interstitially incorporated O2 molecule in underdense amorphous InGaZnO4 (density 5.53 g cm⁻³), charge -1, as a superoxide ion, with O bonded to Zn at 2.10 Å, and O bonded to Zn at 2.05 Å / r²SCAN (remark: a learned potential made the glass) / length of the O-O bond: 1.330 Å / wavenumber of the highest harmonic normal mode of the defect in a frozen host: 1181 cm⁻¹ / mean atoms-in-molecules (AIM) charge of that oxygen: -0.38 e